Calculated properties

With r2SCAN molecular dynamics, we obtain for the recoil ejection of AlF from the surface of reconstructed OH-terminated amorphous Al2O3 surface with 3.6 HF/nm² added (outward-normal kick to the whole AlF group incl. shared ligands, 5 Al-O and 1 F-Al bonds to the surface, Al 3.63 Å below the highest atom, 1.11 nm² cell, 0 K, one trajectory, 24.94 eV recoil) (remark: a learned potential made the glass) a PE gain (t = 52.89 fs) of 13.60 eV, a PE gain (t = 68.97 fs) of 15.52 eV, a PE gain (t = 90.73 fs) of 16.77 eV and a PE gain (t = 127.37 fs) of 16.35 eV.
With binary-encounter-Bethe (BEB) theory on G0W0 levels//ωB97X-D3(BJ), we obtain for gaseous SnF3 (name: tin trifluoride) (remark: not checked against measurements) a total electron impact ionisation cross-section at 12 eV of 0.0206 Å², a total electron impact ionisation cross-section at 15 eV of 0.153 Å², a total electron impact ionisation cross-section at 20 eV of 1.36 Å², a total electron impact ionisation cross-section at 30 eV of 3.50 Å², a total electron impact ionisation cross-section at 50 eV of 5.65 Å² and a total electron impact ionisation cross-section at 70 eV of 6.49 Å².